DFT-r2SCAN predicts that a nearest-neighbor As_Si–Oᵢ pair in diamond cubic Si (charge +1, Cs symmetry, local vibrational mode: the 2nd highest of 2, mostly of atoms other than the defect's O) has a harmonic wavenumber ν̃ of 632 1/cm, a harmonic mode frequency ω (64-site supercell, Brillouin zone sampled at one point) of 640 1/cm and an ω_harm (¹⁶O→¹⁸O at defect O) of 630 1/cm.
rev-vdW-DF2 predicts that the band of the torsion of OH bonded to Si (2 modes per cell) at the reacting site after the step O-SiH2I* + H2O → O-SiH2(OH)* + HI (earlier: SiH2I2 binds at O-H and loses I as HI) on (101) surface of α-cristobalite SiO₂ with 4.9 Q³ silanols/nm² (A_cell = 1.6 nm²) (remark: such values missed their lab check in r2SCAN+rVV10; the product may have lower forms; less sure, as it couples to atoms that were held) has an intensity-weighted average harmonic wavenumber of 614 1/cm.
DFT-PBEsol predicts that the band of the bend of NH bonded to Hf and Si (one mode per cell) at the reacting site after the step N-H* + Hf(MeCp)2Me(OMe) → N-Hf(MeCp)2(OMe)* + CH4 on β-Si₃N₄(0001) (NH₂: 6.0 nm⁻², NH: 6.0 nm⁻²) (A_cell = 1.5 nm²) (remark: such values missed their lab check in r2SCAN+rVV10; the product may have lower forms) has a band position (harmonic approximation) of 1069 1/cm.